DFT results

[HISS] Ga2TeS, neutral Ga vacancy (next to 1 Ga, 2 S and 1 Te) in a sheet, 32-atom cell: theoretical largest Eg near the Fermi energy = 2.198 eV, M_tot per cell = 1 μB, largest atomic spin magnetic moment = 0.127 μB
[r2SCAN+SOC] C2 Nb4 P1 Sn1 (P6̄m2), Bi(Sn), 1 out of 4: substitution energy E_sub = 0.94 eV
[rev-vdW-DF2] Bi4 Mg1 Rh2 (R3̄m), Pb(Mg), 1 out of 4: electronic density of states near the Fermi level (within about 0.4 eV) = 0.516 states/eV per atom
[r2SCAN-L] As1 Cu1 Ge1 Te1 (R3m): electronic density of states near the Fermi level (within about 0.4 eV) = 0.293 states/eV per atom
[vdW-DF-cx] Pt1 Se8 Sn2 Ta1 (P3m1), S(Se) (site 5 of 8), 1 out of 32: electronic density of states near the Fermi level (within about 0.4 eV) = 0.222 states/eV per atom
[DFT-r2SCAN] Cr1 I6 Li1 Rb2(101̄0) slab (P3̄m1), 13.6 Å thick film: theoretical energy gap = 1.37 eV
[MS1] ordered In₀.₇₅Ga₀.₂₅P₀.₂₅Sb₀.₇₅ (R3m), neutral Gaᵢ, vs. pure elements, 32 atoms/cell (remark: doubtful: it includes the strain energy of another functional's geometry): defect formation energy = 1.34 eV
[LDA (VWN)] ordered YOBr₀.₅I₀.₅ (P4mm), isolated sheet, 1 layer thick: theoretical energy gap = 3.38 eV
[DFT-HSE06] C2 Ge1 In1 Ti4 (P6̄m2), neutral V(Ti) (site 1 of 2), 32-site supercell (remark: doubtful: the average over energy may be far from the value at the Fermi level itself, and can even change the other way): electronic density of states near the Fermi level (within about 0.4 eV) = 0.293 states/eV per atom
[rVV10] U2N3 (P-3m1), (0001) surface, 5.7 Å film: electronic density of states near the Fermi level (within about 0.2 eV) = 1.103 states/eV per atom, near-EF spin polarization = 99.86 %, largest atomic spin magnetic moment = 1.210 μB
[PET-OMat-S (machine-learned potential)] Fe4PdNi7 (Cmmm): volume per atom = 11.5 A^3/atom
[DFT-PBEsol] Cd4 Fe1 O1 Se4 (I4̄), neutral V(Cd), vs. pure elements, 30 atoms/cell: defect formation energy = 1.45 eV
[DFT-HSE06] ordered Cd₀.₅Zn₀.₅S₀.₆₂₅Te₀.₃₇₅ (P3m1), Cl(S) (site 5 of 5), 1 out of 15: theoretical largest Eg near the Fermi energy = 0.265 eV, theoretical ε(lowest unoccupied) − ε(highest occupied) = 0.000 eV
[DFT-HSE06] Pb4 Se2 Sn3 Te5 (Cm), Sb(Pb) (site 4 of 4), 1 out of 12: substitution energy E_sub = 1.53 eV
[DFT-HSE06] Cs2Rb2Na4SeS3 (I4mm): theoretical energy gap = 3.24 eV
[DFT-HSE06] Al2 La6 O1 (Fm3̄m), neutral V(La), vs. pure elements, 36 atoms/cell (remark: doubtful: it includes the strain energy of another functional's geometry): defect formation energy = 1.17 eV
[DFT-PBEsol] Al2 Cu4 Y1 (I4/mmm), Au(Cu), 1 out of 16: electronic density of states near the Fermi level (within about 0.4 eV) = 0.361 states/eV per atom
[DFT-r2SCAN] Al3 Ir1 Ta2 (P6₃/mmc): heat of formation = -0.65 eV per atom
[vdW-DF-C09] O3 Ru1 Y1(100) slab (Pnma), 11.6 Å thick film: electronic density of states near the Fermi level (within about 0.2 eV) = 0.776 states/eV per atom, near-EF spin polarization = -10.53 %, largest atomic spin magnetic moment = 0.195 μB
[PBEsol+D3(BJ)] As1 Li3(0001) slab (P6₃/mmc), 15.6 Å thick film: electron affinity = 1.85 eV
[DFT (LDA)] Mo: electronic density of states near the Fermi level (within about 0.4 eV) = 0.697 states/eV per atom
[PET-OMat-S (machine-learned potential)] Cs2NiBr5 (I4mm), (100) surface, 11.3 Å film: surface energy γ = 0.08 J/m2
[PET-OMat-S (machine-learned potential)] Co1 Rh1 Ru1(100) slab (I4mm), 9.2 Å thick film: surface energy γ = 2.47 J/m2
[DFT-r2SCAN] Zr2PdCu3In2 (P-4m2), neutral Zr-on-In antisite, 32-atom cell: largest displacement magnitude among host-lattice atoms = 0.157 Å